First-principles data

* TeO3 (space group R-3c): r2SCAN+rVV10 enthalpy of formation -1.01 eV per atom [observed: formation enthalpy -348 kJ/mol, or -0.902 eV/atom (298 K)]
* cubic Nb$_3$Pd(3 1 0) slab (space group Pm-3n, #223): r²SCAN E$_{vac}$ − E$_F$ 4.02 eV